At the GGA-PBEsol level, polar orthorhombic (Pca21) ZrO2 with Sr on 3.12% of the cation sites and compensating vacancies on 1.56% of the O sites ((111) film at 0% biaxial strain, one quasi-random Zr31SrO63 cell, single domain, axis 1 the long one and 3 along the polarization as counted from fluorite) (remark: not checked against measurements) shows an elastic stiffness C11 of 348 GPa, an elastic stiffness C22 of 352 GPa, an elastic stiffness C33 of 349 GPa, an elastic stiffness C23 of 119 GPa, an elastic stiffness C13 of 110 GPa and an elastic stiffness C12 of 139 GPa.
According to r²SCAN, Ti-doped polar orthorhombic Hf₀.₅Zr₀.₅O₂ (Pca2₁) with Ti on 12.5% of cation sites ((111)-oriented film, ε = 0% (biaxial), one Hf₁₄Zr₁₄Ti₄O₆₄ special quasirandom structure, monodomain, x1 along the long cell axis, x3 along P referenced to fluorite) (remark: not checked against measurements) has an elastic stiffness C11 of 241 GPa, an elastic stiffness C22 of 370 GPa, an elastic stiffness C33 of 367 GPa, an elastic stiffness C23 of 107 GPa, an elastic stiffness C13 of 48 GPa and an elastic stiffness C12 of 82 GPa.
At the r2SCAN+rVV10 level, Zn/Zr co-substituted wurtzite AlN with cation-site fractions of 12.5% Zn and 12.5% Zr (unstressed single-domain crystal, disorder represented by a single Al₃₆Zn₆Zr₆N₄₈ quasirandom cell) (remark: not checked against measurements) shows an elastic stiffness C11 of 338 GPa, an elastic stiffness C12 of 147 GPa, an elastic stiffness C13 of 121 GPa, an elastic stiffness C33 of 276 GPa and an elastic stiffness C44 of 100 GPa.
At the r²SCAN level, O-deficient orthorhombic Pca2_1 Hf₀.₅Zr₀.₅O₂ with uncompensated vacancies on 1.56% of the O sites ((111)-oriented film, ε = 0% (biaxial), one Hf₁₆Zr₁₆O₆₃ special quasirandom structure, monodomain, x1 along the long cell axis, x3 along P referenced to fluorite) (remark: not checked against measurements) shows an elastic stiffness C11 of 370 GPa, an elastic stiffness C22 of 395 GPa, an elastic stiffness C33 of 379 GPa, an elastic stiffness C23 of 126 GPa, an elastic stiffness C13 of 107 GPa and an elastic stiffness C12 of 143 GPa.
At the r²SCAN level, polar orthorhombic (Pca21) HfO2 with Eu on 12.5% of the cation sites and compensating vacancies on 3.12% of the O sites (stress-free, one quasi-random Hf28Eu4O62 cell, single domain, axis 1 the long one and 3 along the polarization as counted from fluorite) (remark: not checked against measurements) shows an elastic stiffness C11 of 325 GPa, an elastic stiffness C22 of 373 GPa, an elastic stiffness C33 of 378 GPa, an elastic stiffness C23 of 130 GPa, an elastic stiffness C13 of 108 GPa and an elastic stiffness C12 of 138 GPa.
At the HSE level, Li/Ti co-substituted wurtzite GaN with cation-site fractions of 12.5% Li and 25% Ti (unstressed single-domain crystal, disorder represented by a single Ga₃₀Ti₁₂Li₆N₄₈ quasirandom cell) (remark: not checked against measurements) shows an elastic stiffness C11 of 282 GPa, an elastic stiffness C12 of 122 GPa, an elastic stiffness C13 of 101 GPa, an elastic stiffness C33 of 234 GPa and an elastic stiffness C44 of 81 GPa.
At the r2SCAN+rVV10 level, polar orthorhombic (Pca21) Hf0.5Zr0.5O2 with Y on 6.25% of the cation sites and compensating vacancies on 1.56% of the O sites ((001) film at -3% biaxial strain, one quasi-random Hf15Zr15Y2O63 cell, single domain, axis 1 the long one and 3 along the polarization as counted from fluorite) (remark: not checked against measurements) shows an elastic stiffness C11 of 459 GPa, an elastic stiffness C22 of 387 GPa, an elastic stiffness C33 of 426 GPa, an elastic stiffness C23 of 156 GPa, an elastic stiffness C13 of 152 GPa and an elastic stiffness C12 of 219 GPa.
According to r²SCAN, polar orthorhombic (Pca21) HfO2 with N on 1.56% of the anion sites and F on 1.56% of the anion sites (unstressed Hf₃₂O₆₂NF supercell, single-domain, long axis labelled 1, positive 3 along the polarization relative to the fluorite parent phase) (remark: not checked against measurements) has an elastic stiffness C11 of 390 GPa, an elastic stiffness C22 of 416 GPa, an elastic stiffness C33 of 414 GPa, an elastic stiffness C23 of 135 GPa, an elastic stiffness C13 of 112 GPa and an elastic stiffness C12 of 148 GPa.
According to LDA, Sn-doped polar orthorhombic HfO₂ (Pca2₁) with Sn on 6.25% of cation sites ((001)-oriented film, ε = +2% (biaxial), one Hf₃₀Sn₂O₆₄ special quasirandom structure, monodomain, x1 along the long cell axis, x3 along P referenced to fluorite) (remark: not checked against measurements) has an elastic stiffness C11 of 275 GPa, an elastic stiffness C22 of 381 GPa, an elastic stiffness C33 of 357 GPa, an elastic stiffness C23 of 112 GPa, an elastic stiffness C13 of 75 GPa and an elastic stiffness C12 of 88 GPa.
At the r2SCAN+rVV10 level, polar Pca2₁ HfO₂ with cation-site fractions of 3.12% Sc and 3.12% Ta (cell and ions relaxed to zero stress, single Hf₃₀ScTaO₆₄ SQS cell, single-domain state, 1 along the long axis, 3 along P measured from the fluorite phase) (remark: not checked against measurements) shows an elastic stiffness C11 of 407 GPa, an elastic stiffness C22 of 417 GPa, an elastic stiffness C33 of 406 GPa, an elastic stiffness C23 of 134 GPa, an elastic stiffness C13 of 118 GPa and an elastic stiffness C12 of 156 GPa.
According to LDA, In/La co-substituted wurtzite AlN with cation-site fractions of 4.17% In and 4.17% La (unstressed single-domain crystal, disorder represented by a single Al₄₄In₂La₂N₄₈ quasirandom cell) (remark: not checked against measurements) has an elastic stiffness C11 of 348 GPa, an elastic stiffness C12 of 140 GPa, an elastic stiffness C13 of 114 GPa, an elastic stiffness C33 of 344 GPa and an elastic stiffness C44 of 98 GPa.
According to GGA-PBEsol, indium-doped wurtzite AlN, 8.33% of cation sites, column-ordered along the c direction (no external stress, supercell composition Al₄₄In₄N₄₈, one polar domain) (remark: not checked against measurements) has an elastic stiffness C11 of 359 GPa, an elastic stiffness C12 of 133 GPa, an elastic stiffness C13 of 104 GPa, an elastic stiffness C33 of 349 GPa and an elastic stiffness C44 of 103 GPa.
At the GGA-PBEsol level, Ca/Hf co-substituted wurtzite AlN with cation-site fractions of 16.7% Ca and 16.7% Hf ((0001)-oriented film at 0% biaxial strain, single Al₃₂Ca₈Hf₈N₄₈ special quasirandom structure, monodomain) (remark: not checked against measurements) shows an elastic stiffness C11 of 259 GPa, an elastic stiffness C12 of 129 GPa, an elastic stiffness C13 of 114 GPa, an elastic stiffness C33 of 205 GPa and an elastic stiffness C44 of 77 GPa.
According to HSE, Be-substituted polar orthorhombic Hf₀.₅Zr₀.₅O₂ with Be on 3.12% of cation sites and 1.56% of the O sites vacant to compensate it (cell and ions relaxed to zero stress, single Zr₁₆Hf₁₅BeO₆₃ SQS cell, single-domain state, 1 along the long axis, 3 along P measured from the fluorite phase) (remark: not checked against measurements) has an elastic stiffness C11 of 344 GPa, an elastic stiffness C22 of 395 GPa, an elastic stiffness C33 of 387 GPa, an elastic stiffness C23 of 126 GPa, an elastic stiffness C13 of 98 GPa and an elastic stiffness C12 of 132 GPa.
At the r²SCAN level, lanthanum- and germanium-doped Pca2_1 Hf₀.₅Zr₀.₅O₂ with the two dopants on 12.5% and 6.25% of the cation sites respectively and 3.12% of the O sites vacant for charge compensation (cell and ions relaxed to zero stress, single Hf₁₃Zr₁₃La₄Ge₂O₆₂ SQS cell, single-domain state, 1 along the long axis, 3 along P measured from the fluorite phase) (remark: not checked against measurements) shows an elastic stiffness C11 of 280 GPa, an elastic stiffness C22 of 337 GPa, an elastic stiffness C33 of 327 GPa, an elastic stiffness C23 of 121 GPa, an elastic stiffness C13 of 91 GPa and an elastic stiffness C12 of 121 GPa.
At the r2SCAN+rVV10 level, La-substituted wurtzite AlN (16.7% cation-site substitution) ((0001)-oriented film at -1% biaxial strain, single Al₄₀La₈N₄₈ special quasirandom structure, monodomain) (remark: not checked against measurements) shows an elastic stiffness C11 of 297 GPa, an elastic stiffness C12 of 145 GPa, an elastic stiffness C13 of 108 GPa, an elastic stiffness C33 of 324 GPa and an elastic stiffness C44 of 77 GPa.
According to LDA, Gd-substituted wurtzite Ga₀.₇₅Sc₀.₂₅N (2.08% cation-site substitution) (unstressed single-domain crystal, disorder represented by a single Ga₃₅Sc₁₂GdN₄₈ quasirandom cell) (remark: not checked against measurements) has an elastic stiffness C11 of 295 GPa, an elastic stiffness C12 of 145 GPa, an elastic stiffness C13 of 125 GPa, an elastic stiffness C33 of 258 GPa and an elastic stiffness C44 of 76 GPa.
At the r2SCAN+rVV10 level, La-substituted wurtzite Al₀.₇₅Sc₀.₂₅N (16.7% cation-site substitution) ((0001)-oriented film at +3% biaxial strain, single Al₂₈Sc₁₂La₈N₄₈ special quasirandom structure, monodomain) (remark: not checked against measurements) shows an elastic stiffness C11 of 200 GPa, an elastic stiffness C12 of 112 GPa, an elastic stiffness C13 of 112 GPa, an elastic stiffness C33 of 176 GPa and an elastic stiffness C44 of 81 GPa.
According to LDA, La-doped wurtzite Zn₀.₆₇Mg₀.₃₃O with La on 12.5% of cation sites and charge-compensating vacancies on 6.25% of cation sites (unstressed single-domain crystal, disorder represented by a single Zn₂₃Mg₁₆La₆O₄₈ quasirandom cell) (remark: not checked against measurements) has an elastic stiffness C11 of 149 GPa, an elastic stiffness C12 of 88 GPa, an elastic stiffness C13 of 80 GPa, an elastic stiffness C33 of 158 GPa and an elastic stiffness C44 of 33 GPa.
According to r²SCAN, Mg/Hf co-substituted wurtzite AlN with cation-site fractions of 8.33% Mg and 8.33% Hf ((0001)-oriented film at -2% biaxial strain, single Al₄₀Mg₄Hf₄N₄₈ special quasirandom structure, monodomain) (remark: not checked against measurements) has an elastic stiffness C11 of 387 GPa, an elastic stiffness C12 of 164 GPa, an elastic stiffness C13 of 118 GPa, an elastic stiffness C33 of 359 GPa and an elastic stiffness C44 of 99 GPa.
At the r2SCAN+rVV10 level, Ti-doped polar orthorhombic ZrO₂ (Pca2₁) with Ti on 6.25% of cation sites ((001)-oriented film, ε = +1% (biaxial), one Zr₃₀Ti₂O₆₄ special quasirandom structure, monodomain, x1 along the long cell axis, x3 along P referenced to fluorite) (remark: not checked against measurements) shows an elastic stiffness C11 of 262 GPa, an elastic stiffness C22 of 359 GPa, an elastic stiffness C33 of 353 GPa, an elastic stiffness C23 of 107 GPa, an elastic stiffness C13 of 67 GPa and an elastic stiffness C12 of 82 GPa.
At the r2SCAN+rVV10 level, polar orthorhombic (Pca21) HfO2 with Sr on 3.12% of the cation sites and compensating vacancies on 1.56% of the O sites ((001) film at -2% biaxial strain, one quasi-random Hf31SrO63 cell, single domain, axis 1 the long one and 3 along the polarization as counted from fluorite) (remark: not checked against measurements) shows an elastic stiffness C11 of 455 GPa, an elastic stiffness C22 of 393 GPa, an elastic stiffness C33 of 416 GPa, an elastic stiffness C23 of 145 GPa, an elastic stiffness C13 of 142 GPa and an elastic stiffness C12 of 196 GPa.
At the LDA level, wurtzite Al0.75Sc0.25N with Gd on 4.17% of the cation sites (stress-free, one quasi-random Al34Sc12Gd2N48 cell, single domain) (remark: not checked against measurements) shows an elastic stiffness C11 of 308 GPa, an elastic stiffness C12 of 152 GPa, an elastic stiffness C13 of 134 GPa, an elastic stiffness C33 of 226 GPa and an elastic stiffness C44 of 96 GPa.
According to r2SCAN+rVV10, wurtzite AlN with Mg on 16.7% of the cation sites and Hf on 16.7% of the cation sites ((0001) film at 0% biaxial strain, one quasi-random Al32Mg8Hf8N48 cell, single domain) (remark: not checked against measurements) has an elastic stiffness C11 of 313 GPa, an elastic stiffness C12 of 140 GPa, an elastic stiffness C13 of 122 GPa, an elastic stiffness C33 of 232 GPa and an elastic stiffness C44 of 101 GPa.
At the GGA-PBEsol level, Mg/Ti co-substituted wurtzite AlN with cation-site fractions of 8.33% Mg and 8.33% Ti ((0001)-oriented film at +3% biaxial strain, single Al₄₀Mg₄Ti₄N₄₈ special quasirandom structure, monodomain) (remark: not checked against measurements) shows an elastic stiffness C11 of 301 GPa, an elastic stiffness C12 of 106 GPa, an elastic stiffness C13 of 113 GPa, an elastic stiffness C33 of 191 GPa and an elastic stiffness C44 of 116 GPa.
According to r2SCAN+rVV10, Lu-substituted wurtzite GaN (50% cation-site substitution) (unstressed single-domain crystal, disorder represented by a single Ga₂₄Lu₂₄N₄₈ quasirandom cell) (remark: not checked against measurements) has an elastic stiffness C11 of 230 GPa, an elastic stiffness C12 of 135 GPa, an elastic stiffness C13 of 124 GPa, an elastic stiffness C33 of 167 GPa and an elastic stiffness C44 of 73 GPa.
At the GGA-PBEsol level, wurtzite AlN with Mg on 25% of the cation sites and W on 8.33% of the cation sites (stress-free, one quasi-random Al32Mg12W4N48 cell, single domain) (remark: not checked against measurements; the gap is narrow, which makes responses unsure) shows an elastic stiffness C11 of 279 GPa, an elastic stiffness C12 of 118 GPa, an elastic stiffness C13 of 102 GPa, an elastic stiffness C33 of 224 GPa and an elastic stiffness C44 of 84 GPa.
According to HSE, Ca/Ti co-substituted wurtzite GaN with cation-site fractions of 16.7% Ca and 16.7% Ti (unstressed single-domain crystal, disorder represented by a single Ga₃₂Ca₈Ti₈N₄₈ quasirandom cell) (remark: not checked against measurements) has an elastic stiffness C11 of 266 GPa, an elastic stiffness C12 of 125 GPa, an elastic stiffness C13 of 106 GPa, an elastic stiffness C33 of 243 GPa and an elastic stiffness C44 of 72 GPa.
At the r²SCAN level, Be-substituted wurtzite ZnO (25% cation-site substitution) ((0001)-oriented film at -3% biaxial strain, single Zn₃₆Be₁₂O₄₈ special quasirandom structure, monodomain) (remark: not checked against measurements) shows an elastic stiffness C11 of 258 GPa, an elastic stiffness C12 of 146 GPa, an elastic stiffness C13 of 118 GPa, an elastic stiffness C33 of 287 GPa and an elastic stiffness C44 of 44 GPa.
At the GGA-PBEsol level, Y-substituted wurtzite Al₀.₇₅Sc₀.₂₅N (16.7% cation-site substitution) ((0001)-oriented film at +1% biaxial strain, single Al₂₈Sc₁₂Y₈N₄₈ special quasirandom structure, monodomain) (remark: not checked against measurements) shows an elastic stiffness C11 of 248 GPa, an elastic stiffness C12 of 139 GPa, an elastic stiffness C13 of 125 GPa, an elastic stiffness C33 of 158 GPa and an elastic stiffness C44 of 94 GPa.
According to r2SCAN+rVV10, Y-substituted wurtzite Al₀.₆₇Sc₀.₃₃N (8.33% cation-site substitution) (unstressed single-domain crystal, disorder represented by a single Al₂₈Sc₁₆Y₄N₄₈ quasirandom cell) (remark: not checked against measurements) has an elastic stiffness C11 of 277 GPa, an elastic stiffness C12 of 149 GPa, an elastic stiffness C13 of 132 GPa, an elastic stiffness C33 of 195 GPa and an elastic stiffness C44 of 96 GPa.
At the HSE level, polar orthorhombic (Pca21) HfO₂ with V on 3.12% of the cation sites and N on 1.56% of the anion sites (cell and ions relaxed to zero stress, single Hf₃₁VO₆₃N SQS cell, single-domain state, 1 along the long axis, 3 along P measured from the fluorite phase) (remark: not checked against measurements) shows an elastic stiffness C11 of 339 GPa, an elastic stiffness C22 of 409 GPa, an elastic stiffness C33 of 406 GPa, an elastic stiffness C23 of 129 GPa, an elastic stiffness C13 of 93 GPa and an elastic stiffness C12 of 127 GPa.